r2SCAN ΔSCF run on a-InGaZnO₄ (cooling rate 270 K/ps), In atom (with a share of the trapped electrons; neighbours O at 2.14, 2.28, 2.29, 2.37 and 2.50 Å; nearest metal Zn at 2.75 Å; 2.65 Å from the defect) at interstitial H (charge -1; as a hydroxyl; nearest metals Zn at 2.4 Å, Ga at 2.4 Å, Ga at 2.5 Å, In at 2.7 Å and Zn at 2.7 Å) (remark: not checked against measurements; a learned potential made the glass; the structure isn't a minimum in HSE06; it may ionize in a larger cell; metals trap two of the electrons, and in HSE06 such forms are almost never as stable as charge +1; without the cell's charged background, about 0.2 eV higher per unit of positive charge) finished: In 3d core-level binding energy shift relative to the In average in the defect-free film = -0.85 eV
HSE06 ΔSCF on r2SCAN geometries run on bixbyite In2O3 [Ia-3], Ta on In's site, charge +2, on the In site with 6 O at 2.13 to 2.23 Å, atom: In with 6 O at 2.15 to 2.31 Å, 3.4 Å from the defect (remark: such values missed their lab check, which had only other elements) finished: In 3d XPS chemical shift vs. the equivalent site in the defect-free crystal = 0.87 eV, In 3d BE shift referenced to the mean over In sites in the pristine host = 0.82 eV